DFT results

- Ag interstitial in a-ZrSiO4, charge +2 e, most stable site in each amorphous cell, cell-averaged: DFT (r2SCAN) (remark: this method missed its lab check; a learned potential made the glass) distance from Ag to its nearest atom 2.17 Å